Simulation summary

[r2SCAN] amorphous In-Ga-Zn-O (In:Ga:Zn = 2:3:1), O atom (bonded to 1 In and 2 Ga; 2.78 Å from the defect) at an O vacancy holding one H (charge +1; as H on metal; the missing O was bonded to 1 In and 2 Ga; nearest metals Ga at 1.8 Å, In at 2.2 Å, Ga at 2.5 Å, Ga at 3.4 Å and Ga at 3.8 Å) (remark: not checked against measurements; a learned potential made the glass; without the cell's charged background, about 0.2 eV higher per unit of positive charge; with the core hole its sign may differ): initial-state O 1s binding energy relative to the average for oxygen in the defect-free film = -0.31 eV, initial-state O 1s core-level shift (CLS) from the same atom's binding energy in the pristine structure = -0.05 eV